{"formula": "LaAlGe", "sg": "I41md", "xc": "PET-OMAD-S (machine-learned potential)", "formation energy [eV atom⁻¹]": -0.65}
{"formula": "orthorhombic La₂Cu₄Zn₃Hg", "sg": "C222", "xc": "PET-OMat-S (machine-learned potential)", "formation energy [eV atom⁻¹]": -0.23}
{"formula": "Ba3TiSe5", "sg": "I4/mcm", "xc": "DFT-LDA", "remark": "doubtful: it includes the strain energy of another functional's geometry", "formation energy [eV atom⁻¹]": -1.76}
{"formula": "monoclinic In₂Al₂PAs₃", "sg": "Cm", "xc": "SCAN+rVV10", "formation energy [eV atom⁻¹]": -0.45}
{"formula": "cubic MgLa₃N", "sg": "Pm3̄m", "xc": "DFT (r2SCAN)", "formation energy [eV atom⁻¹]": -0.72}
{"formula": "tetragonal In₄AlSb₅", "sg": "I4̄m2", "xc": "revTPSS", "formation energy [eV atom⁻¹]": -0.03}
{"formula": "trigonal Ti₄ZrS₅Se₅", "sg": "P3m1", "xc": "hybrid DFT (HSE06)", "remark": "doubtful: it includes the strain energy of another functional's geometry", "formation energy [eV atom⁻¹]": -1.41}
{"formula": "ZrHf2W", "sg": "P4/mmm", "xc": "PET-OMat-S (machine-learned potential)", "formation energy [eV atom⁻¹]": 0.11}
{"formula": "monoclinic Lu₂BiSbO₈", "sg": "C2", "xc": "SevenNet-l3i5 (machine-learned potential)", "formation energy [eV atom⁻¹]": -2.20}
{"formula": "Ca2Rh3Pt2B4", "sg": "Fmmm", "xc": "DFT (r2SCAN)", "formation energy [eV atom⁻¹]": -0.64}
{"formula": "monoclinic MgZn₃Hg₂S₅Se", "sg": "Cm", "xc": "WC", "remark": "doubtful: it includes the strain energy of another functional's geometry", "formation energy [eV atom⁻¹]": -0.66}
{"formula": "triclinic Sn₂Pb₃GeTe₆", "sg": "P1", "xc": "DFT-LDA", "remark": "doubtful: it includes the strain energy of another functional's geometry", "formation energy [eV atom⁻¹]": -0.27}
{"formula": "orthorhombic CSi₁₁", "sg": "Pmm2", "xc": "DFT (PBEsol)", "formation energy [eV atom⁻¹]": 0.10}
{"formula": "hexagonal SrAuAs", "sg": "P6₃/mmc", "xc": "DFT (r2SCAN)", "formation energy [eV atom⁻¹]": -1.07}
{"formula": "tetragonal TaNi₂Cu", "sg": "I4/mmm", "xc": "MACE-MPA-0 (machine-learned potential)", "formation energy [eV atom⁻¹]": -0.20}
{"formula": "Cd2Mg2STeSe2", "sg": "Amm2", "xc": "DFT (r2SCAN)", "formation energy [eV atom⁻¹]": -1.04}
{"formula": "tetragonal AlNb₂W₃", "sg": "P4/mmm", "xc": "PET-MAD-S 1.6 (machine-learned potential)", "formation energy [eV atom⁻¹]": 0.04}
{"formula": "MgAu6In", "sg": "P-6m2", "xc": "DFT (r2SCAN)", "formation energy [eV atom⁻¹]": -0.26}
{"formula": "Ga4NP2Sb", "sg": "P3m1", "xc": "DFT (r2SCAN)", "formation energy [eV atom⁻¹]": -0.17}
{"formula": "hexagonal HfNiGe", "sg": "P6₃mc", "xc": "PET-OMat-S (machine-learned potential)", "formation energy [eV atom⁻¹]": -0.72}
{"formula": "orthorhombic YSc₂InN₄", "sg": "Pmm2", "xc": "optPBE-vdW", "formation energy [eV atom⁻¹]": -1.42}
{"formula": "SrBaNBr", "sg": "R-3m", "xc": "PET-MAD-S 1.6+D3(BJ) (machine-learned potential)", "formation energy [eV atom⁻¹]": -1.64}
{"formula": "orthorhombic Cu₂GeSe₃", "sg": "Imm2", "xc": "vdW-DF2", "formation energy [eV atom⁻¹]": -0.27, "observed": "formation enthalpy = -173.9 kJ/mol (298 K, EMF)"}
{"formula": "tetragonal Mn₅NiSn₂N₂", "sg": "I4/mmm", "xc": "SevenNet-l3i5 (machine-learned potential)", "formation energy [eV atom⁻¹]": -0.20}